## Re$_2$Ba$_6$N$_6$O (R-3)
PBEsol results
remark: doubtful
net magnetization: 0.07 Bohr magnetons per atom

## Fe7Ni (Pmmm), -1.5% biaxial strain in the (001) plane
optPBE-vdW results
net magnetization: 2.20 Bohr magnetons per atom

## AgCo$_3$Ru (R3m), pressurized to 2 GPa
r2SCAN results
net magnetization: 1.34 Bohr magnetons per atom

## Ni$_4$PdCo$_3$ (C2/m), +1% biaxial strain parallel to (100)
PBEsol results
net magnetization: 1.00 Bohr magnetons per atom